Formula	Space group	System	Theory	Net spin moment of the cell [μB]	Largest spin moment on one atom [μB]
Ag2BiInS4	Pmn21, No. 31	In-site Sn (Sn_{In}), 1 in 4	DFT-r2SCAN	0.979	0.129